DFT results

We ran anisotropic Eliashberg theory in r2SCAN on In2S in R-3m and found that its anisotropic Migdal–Eliashberg critical temperature Tc (r²SCAN, SOC-corrected where applicable) is 5.5 K.
We ran AMSET (on r2SCAN's bands) on monoclinic lithium zirconium oxide (Li₂ZrO₃) in C2/m and found that its electron mobility in the photodiode is 23.1 cm²/Vs and its hole mobility in the photodiode is 7.5 cm²/Vs.